Computed values

PBE+U gives a (100) slab of tetragonal cobalt fluoride (CoF2) (P42/mnm, #136) (4.6-Å-thick slab) a net magnetic moment of 1.00 μB per atom.
DFT (PBE) gives tetragonal yttrium titanium silicide (YTiSi) (P4/nmm, #129) a net magnetic moment of 0.04 μB per atom.
DFT (PBEsol) gives a (11-20) slab of hexagonal intermetallic CoAg (P-6m2, #187) (6.7-Å-thick slab) a net magnetic moment of 0.82 μB per atom.
revPBE gives a (11-20) slab of hexagonal intermetallic RhCo (P-6m2, #187) (5.3-Å-thick slab) a net magnetic moment of 1.50 μB per atom.